formula & space group & case & theory & result \\
\hline
CrPt₁₂Zn₃ & No. 123 & - & HSE06 & density of states within about 0.4 eV of the Fermi energy 0.598 states/eV per atom; degree of spin polarisation around E_F 4.72 %; maximum local spin moment 3.108 Bohr magnetons \\
CaZnBiSb & No. 139 & (100) plane strained biaxially by -1% & HSE06 & cell volume per atom 26.6 Å³ per atom \\